DFT results

Boltzmann equation in r2SCAN+U gives Cu13Mg3Co4Pt3Rh3O26 [R3] (temperature: 300, grain: 50) a directionally averaged κ_L at room temperature (BTE, r2SCAN+U) of 24.64 W/mK, a lattice thermal conductivity along the least conductive direction at room temperature (BTE, r2SCAN+U) of 22.62 W/mK, a κ_L,max/κ_L,min at room temperature from the r²SCAN+U phonon BTE of 1.27, a mean phonon Γ/ω at room temperature (r2SCAN+U BTE) of 0.74 % and a r2SCAN+U direction-averaged lattice thermal conductivity κ_L for 50 nm grains at room temperature of 5.3 W/mK.